Calculated properties

Calculations on one HF molecule on free-standing single-layer graphene with one O-substituted nanopore (six C atoms of one ring removed, 6 edge C → O) with RPBE-D3(0) on r2SCAN+rVV10 geometries (remark: r2SCAN+rVV10 missed its lab check on the few such cases measured; partly strain, at r2SCAN+rVV10's lattice constant) yield a barrier to pass through the sheet from its physisorption well of 0.234 eV.
With DD-RSH-CAM, we obtain for substitutional Mg on the Y site (Mg_Y) in Al3N4Y in Cm, No. 8 (ordered alloy) (remark: this method missed its lab check on levels) a zero phonon line (electron capture at charge 0) of 2.83 eV, a relaxation energy (electron capture at charge 0) of 0.88 eV, a mean phonon energy (electron capture at charge 0) of 67 meV, a lower bound on the Huang Rhys factor (electron capture at charge 0) of 13.1, a classical barrier to nonradiative capture (electron capture at charge 0) of 1.08 eV and an emission peak if radiative (electron capture at charge 0) of 1.95 eV.